DFT results

compound  symmetry  system  method  magnetic moment [μB/atom]
CoIrAl  F-43m  spins up-up-down  GGA-PBEsol  0.25
Sc2MnRuCo4C2  I4/mmm  -  r²SCAN  0.53
Mn3Fe4  I4/mmm  -  r²SCAN  1.74
NiPd2Fe  P4/mmm  +2% equibiaxial strain in (001)  HSE  1.31
Rh3Ni  P63/mmc  -  r2SCAN-L  0.67
NiRu3Co2  Amm2  +4.5% equibiaxial strain in (100)  r²SCAN  0.78
rocksalt NiO  -  AFM stacking of FM (001) layers  DFT-LDA  0.00
Fe5Ge2  Ibam  +1% biaxial strain in the (001) plane  GGA-PBEsol  1.33
FeTaTe3  P21/m  spins ferromagnetic  rev-vdW-DF2  0.35
Sr2Ni3O5  Cmmm  -  r²SCAN  0.21
Mn3Si2  R-3m  -  AM05  0.55
NpSn3  Pm-3m  +1.5% biaxial strain in the (001) plane  DFT-LDA  0.00